First-principles data

Within r²SCAN, interstitial germanium near the interface of a HfO2/SiO2 stack on Si0.75Ge0.25(001) strained to the Si lattice (0.3 Å into the Si0.75Ge0.25 from interface 4, the lower (001) face of Si0.75Ge0.25 against SiO2, bonded to 3 Ge + 2 Si at charge +2, bonded to 1 Ge + 1 H + 1 Si at charge -1, Fermi level at the VBM of Si0.75Ge0.25, against Ge) (remark: one site in one model; not checked against measurements) is found to have a formation energy (charge +2) of 2.91 eV and a formation energy (charge +1) of 2.69 eV.
Within DD-RSH-CAM, Na substituting for Zn in ordered inverse spinel O4SnZn2 (P4122, tetragonal) (4a site, CN = 6 (O), d_avg = 2.12 Å) (remark: the carriers may be the host's own; a charge may not be stable; a further charge may be stable; this method missed its lab check) is found to have a highest stable charge of 1 e.
Within HSE06 ΔSCF on r2SCAN+rVV10 geometries, an F atom (in F5W; bonded to W; F-W 1.90 Å; one of 4 alike) of the adsorbed product of the step WF6 → WF5* + F* on clean InAs(110) slab (adsorbate coverage of 0.64 per nm²) (remark: its lab check passed, but had no case like this; the product may have lower forms; less sure, as electrons probably drifted into a level that the hole pulls down) is found to have a core-level F 1s binding energy (from the vacuum level of the adsorbate-free surface, calibrated to one measured line) of 689.97 eV.
Within r2SCAN with semicore states, an O atom (bonded to 2 In and 1 Ga at 1.89 to 2.11 Å) in amorphous In-Ga oxide (In:Ga = 1:2) (defect-free, quenched sample 3) (remark: such values missed their lab check; a learned potential made the glass) is found to have a quadrupole coupling C_Q of ¹⁷O of 3.23 MHz.
The band of the wag of CH2 bonded to two C (2 modes per cell) at the reacting site after the step Ru(EtCp)2 → C14H17Ru* + H* (Ru(EtCp)2 dissociates at a C-H bond of an ethyl's CH3) on pristine Ir(111) slab (supercell cross-section 1.0 nm²) was studied in r2SCAN+rVV10 (remark: such values missed their lab check in r2SCAN+rVV10; the product may have lower forms), where its harmonic wavenumber (intensity-weighted mean) equals 1310 cm-1.
Within HSE, O substituting for N paired with an interstitial H atom in AlN (total magnetization (μB): 0 for q = +2, 1 for q = +1, metastable minimum for q = +2) (remark: one charge is never the lowest (negative U); the pair isn't bound at some charges) is found to have a transition level above valence band (+2/+1) of 3.35 eV and a transition level below conduction band (+2/+1) of 2.24 eV.
a short-circuited Mo(110)/HfO2(001)/Mo(110) capacitor with a polar Pca2_1 film (8 cation planes thick, bcc Mo strained to fit the film, abrupt single-domain model, polarization counted from cubic fluorite, with 1 O removed for each outermost cation at its top interface, polarized toward the top interface, at the interface that the polarization points away from) was studied in r2SCAN+rVV10 (remark: not checked against measurements), where its areal density of contacts from the film's O to the electrode's Mo equals 19.1 per nm², its shortest length of contacts from the film's O to the electrode's Mo equals 2.07 Å, its mean length of contacts from the film's O to the electrode's Mo equals 2.20 Å, its areal density of contacts from the film's Hf to the electrode's Mo equals 28.0 per nm², its shortest length of contacts from the film's Hf to the electrode's Mo equals 2.91 Å and its mean length of contacts from the film's Hf to the electrode's Mo equals 3.39 Å.
Within GGA-PBEsol, diffusion of the pair of substitutional Cl and a vacancy on Cu sites along the (101)[010] symmetric tilt grain boundary in θ-CuAl2 (remark: not checked against measurements; the defect's lowest form includes an antisite, and might come apart; a path might leave an antisite behind; a lower structure of the clean boundary exists; a lower path may exist) is found to have a migration barrier (along [010]) of 2.43 eV, a migration barrier (along [-101]) of 2.43 eV, a migration barrier in the easiest direction minus the bulk's of 1.10 eV and a migration barrier in the easiest direction minus the bulk's, plus the segregation energy of -0.06 eV.